Q: What does HSE06 give for Hf-site Zr next to a Hf vacancy defect (Zr_Hf–Vac_Hf) in hafnia (HfO2) in Pca21, No. 29 (remark: the host may rearrange around Zr_Hf–v_Hf(-1); Zr_Hf–v_Hf can rearrange into a lower defect)?
A: The net spin moment (charge -1) is 1 μB.

Task: estimate the HSE06 result for Si-site B next to a C vacancy defect (B_Si–Vac_C) in 4H-silicon carbide in P63mc, No. 186.
Answer: net spin moment (charge +1) 0 μB, net spin moment (charge 0) 1 μB and net spin moment (charge -1) 0 μB